Simulation summary

G0W0@ωB97X-D3(BJ)//ωB97X-D3(BJ) predicts that gaseous CoCl2(NHMe2) (name: dichloro(dimethylamine)cobalt) (remark: not checked against measurements) has a binding energy of occupied level 25, counted from the highest, with levels of like energy grouped of 18.4 eV, a binding energy of occupied level 26, counted from the highest, with levels of like energy grouped of 22.5 eV, a binding energy of occupied level 27, counted from the highest, with levels of like energy grouped of 23.7 eV, a binding energy of occupied level 28, counted from the highest, with levels of like energy grouped of 24.3 eV and a binding energy of occupied level 29, counted from the highest, with levels of like energy grouped of 30.0 eV.